First-principles data

| crystal | theory | nearest-neighbour distance to Si at the preferred adsorption site [Å] | vertical adatom height in the most favourable adsorption site, referenced to the clean surface's outermost atom [Å] | Bader charge in the ground-state adsorption site [e] | adatom spin moment magnitude (Hirshfeld) at the preferred adsorption site [Bohr magnetons] |
|---|---|---|---|---|---|
| one Bi adatom on H/Si(100)-(2×1) with H–Si–Si–H dimers | r²SCAN+rVV10 | 2.66 | 0.58 | 0.04 | 0.78 |